| Compound | System | Theory | Remark | A_iso(²⁹Si) [MHz] | Anisotropic HF interaction constant b for ²⁹Si (defined by A∥ = a + 2b) [MHz] |
|---|---|---|---|---|---|
| diamond cubic elemental silicon | Ru in an interstitial position, charge +1, spin 1/2, about D2d symmetry, nucleus: Si with 4 Si at 2.35 to 2.38 Å and 1 Ru at 2.77 Å, 2.77 Å from the atom with the most spin, mean of 2 alike | HSE | rough, as it's sensitive to the k-mesh; the isotropic part lacks core polarization | -6.44 | -1.55 |